We ran hybrid DFT (HSE06) on a magnesium-for-boron substitution complexed with a carbon-for-boron substitution in c-boron nitride (lowest-energy configuration for each charge state) (remark: not checked against measurements) and found that its relaxation volume at charge -2, Fermi level at the top of the valence band is 13.9 Å^3, its Ω_rel for q = -2 with EF at the conduction-band minimum is 12.8 Å^3, its lowest (most negative or least positive) strain derivative of the formation energy among defect orientations, (001) biaxial tension, charge state -2, Fermi level at the valence band maximum is -594 meV/%, its maximum dE_f/dε over defect orientations for biaxial tensile strain in the (001) plane, q = -2, EF at the VBM is -505 meV/%, its minimum ∂E_form/∂ε over orientations, uniaxial tension along [110] with lateral relaxation, charge state -2, Fermi level at Ev is -368 meV/% and its max ∂E_form/∂ε for [110] uniaxial stress, tension positive, maximum taken over orientations, charge state q = -2, εF = VBM is -157 meV/%.
We ran r2SCAN (VASP) on O on Si's site at the triple Shockley stacking fault (5,3) on (0001) in SiC (silicon carbide) (P63mc) (4H stacking, Zhdanov indices ordered towards the Si face, total charge 0 e) and found that its V_rel (far from the fault) is -0.1 Å^3.
We ran DFT (r2SCAN) on a fluorine-for-oxygen substitution complexed with an aluminum-for-silicon substitution in alpha-quartz silica (lowest-energy configuration for each charge state) (remark: not checked against measurements) and found that its V_rel (q = 0) is 8.2 Å^3, its dE_f/dε for biaxial strain in the (001) plane, tension positive, q = 0 is -36 meV/%, its strain derivative of the defect formation energy for uniaxial stress along [100] (tensile strain positive), charge state 0, minimum over defect orientations is -29 meV/% and its highest slope of formation energy vs. tensile strain among defect orientations, uniaxial stress along [100], charge 0 is 1 meV/%.
When a zinc-for-aluminum substitution complexed with a magnesium-for-aluminum substitution in AlN (aluminum nitride) (lowest-energy configuration for each charge state) is calculated with DD-r2SCAN (remark: the spin is unsure; not checked against measurements), the relaxation volume at charge +1, Fermi level at the top of the valence band is 9.9 Å^3, the Ω_rel for q = +1 with EF at the conduction-band minimum is 16.9 Å^3, the dE_f/dε_∥ ((001) biaxial strain, tension positive, charge state +1, EF = E_VBM) is -189 meV/%, the minimum ∂E_form/∂ε over orientations, uniaxial tension along [100] with lateral relaxation, charge state +1, Fermi level at Ev is -81 meV/% and the max ∂E_form/∂ε for [100] uniaxial stress, tension positive, maximum taken over orientations, charge state q = +1, εF = VBM is -40 meV/%.
We ran DD-r2SCAN on Al on Zn's site next to Al on Zn's site in zinc-blende ZnS (F-43m) (in its lowest form at each charge) (remark: not checked against measurements) and found that its V_rel (q = 0) is 0.8 Å^3, its lower bound over defect orientations of the formation energy change per unit tensile biaxial strain in the (001) plane, defect charge 0 is -16 meV/%, its maximum dE_f/dε over defect orientations for biaxial tensile strain in the (001) plane, charge state 0 is 23 meV/%, its strain derivative of the defect formation energy for uniaxial stress along [110] (tensile strain positive), charge state 0, minimum over defect orientations is -8 meV/% and its highest slope of formation energy vs. tensile strain among defect orientations, uniaxial stress along [110], charge 0 is 25 meV/%.
We ran hybrid DFT (HSE06) on an iron-for-hafnium substitution in zircon-type hafnium silicate (lowest-energy configuration for each charge state) (remark: not checked against measurements) and found that its relaxation volume at charge -2, Fermi level at the top of the valence band is 4.6 Å^3 and its Ω_rel for q = -2 with EF at the conduction-band minimum is -3.3 Å^3.
When a lead-for-aluminum substitution in α-alumina (R-3c) (lowest-energy configuration for each charge state) is calculated with DFT (r2SCAN) (remark: not checked against measurements), the relaxation volume at charge -1, Fermi level at the top of the valence band is 19.4 Å^3, the Ω_rel for q = -1 with EF at the conduction-band minimum is 11.5 Å^3, the dE_f/dε_∥ ((001) biaxial strain, tension positive, charge state -1, EF = E_VBM) is -699 meV/% and the rate of change of formation energy with axial tensile strain, stress applied along [100] only, charge -1, electron chemical potential at the valence band maximum is -246 meV/%.
We ran DFT (PBEsol) on a zinc interstitial in AlAs (aluminum arsenide) (minimum-energy geometry along the jump path) (remark: not checked against measurements) and found that its relaxation volume at charge +2, Fermi level at the top of the valence band is 12.7 Å^3 and its Ω_rel for q = +2 with EF at the conduction-band minimum is 5.2 Å^3.
When a sulfur-for-phosphorus substitution complexed with a beryllium-for-indium substitution in InP (indium phosphide) (lowest-energy configuration for each charge state) is calculated with hybrid DFT (HSE06), the V_rel (q = 0) is -23.9 Å^3, the dE_f/dε for biaxial strain in the (001) plane, tension positive, q = 0 is 96 meV/%, the strain derivative of the defect formation energy for uniaxial stress along [110] (tensile strain positive), charge state 0, minimum over defect orientations is 44 meV/% and the highest slope of formation energy vs. tensile strain among defect orientations, uniaxial stress along [110], charge 0 is 51 meV/%.
We ran DD-r2SCAN on interstitial carbon complexed with substitutional aluminum in cubic diamond (carbon) (lowest-energy configuration for each charge state) and found that its relaxation volume at charge -2, Fermi level at the top of the valence band is 20.6 Å^3, its Ω_rel for q = -2 with EF at the conduction-band minimum is 18.9 Å^3, its lowest (most negative or least positive) strain derivative of the formation energy among defect orientations, (001) biaxial tension, charge state -2, Fermi level at the valence band maximum is -1305 meV/%, its maximum dE_f/dε over defect orientations for biaxial tensile strain in the (001) plane, q = -2, EF at the VBM is -622 meV/%, its minimum ∂E_form/∂ε over orientations, uniaxial tension along [110] with lateral relaxation, charge state -2, Fermi level at Ev is -721 meV/% and its max ∂E_form/∂ε for [110] uniaxial stress, tension positive, maximum taken over orientations, charge state q = -2, εF = VBM is -253 meV/%.
When He trapped at a vacancy of Al in Al1 Sc1 (Pm-3m) (helium with 8 Sc and 6 Al in its coordination shell) is calculated with DFT (r2SCAN) (remark: rough, from a coarse k-mesh), the Ω_rel is 6.0 Å^3.
We ran DFT (r2SCAN) on a fluorine interstitial in IrSi (iridium monosilicide) (Pnma) (competing low-energy geometry, F–Si coordination number 1, d(F–nearest ideal Si site) = 1.07 Å) (remark: rough, from a coarse k-mesh) and found that its Ω_rel is 14.2 Å^3.
We ran DFT (r2SCAN) on an aluminum vacancy defect complexed with a hafnium-for-aluminum substitution in rhombohedral perovskite lanthanum aluminate (lowest-energy configuration for each charge state) (remark: rough, as the host's stress is far from linear; not checked against measurements) and found that its relaxation volume at charge -2, Fermi level at the top of the valence band is 23.2 Å^3, its Ω_rel for q = -2 with EF at the conduction-band minimum is 25.1 Å^3, its dE_f/dε_∥ ((001) biaxial strain, tension positive, charge state -2, EF = E_VBM) is -470 meV/%, its minimum ∂E_form/∂ε over orientations, uniaxial tension along [100] with lateral relaxation, charge state -2, Fermi level at Ev is -123 meV/% and its max ∂E_form/∂ε for [100] uniaxial stress, tension positive, maximum taken over orientations, charge state q = -2, εF = VBM is -95 meV/%.
We ran hybrid DFT (HSE06) on interstitial W in cubic Y2O3 (Ia-3) (in the lowest form on its migration path) (remark: not checked against measurements) and found that its relaxation volume at charge +2, Fermi level at the top of the valence band is 10.9 Å^3 and its Ω_rel for q = +2 with EF at the conduction-band minimum is 20.1 Å^3.
When a lithium-for-gallium substitution complexed with a calcium-for-gallium substitution in beta-gallium oxide (lowest-energy configuration for each charge state) is calculated with hybrid DFT (HSE06) (remark: not checked against measurements), the relaxation volume at charge -1, Fermi level at the top of the valence band is 11.9 Å^3, the Ω_rel for q = -1 with EF at the conduction-band minimum is 4.5 Å^3, the dE_f/dε_∥ ((001) biaxial strain, tension positive, charge state -1, EF = E_VBM) is -284 meV/% and the rate of change of formation energy with axial tensile strain, stress applied along [100] only, charge -1, electron chemical potential at the valence band maximum is -90 meV/%.
We ran DFT (r2SCAN) on I trapped at a vacancy of N in Al1 N2 Ti1 (I41/amd) (I surrounded by 3 Al, 3 Ti and 10 N) (remark: rough, from a coarse k-mesh) and found that its Ω_rel is 25.3 Å^3.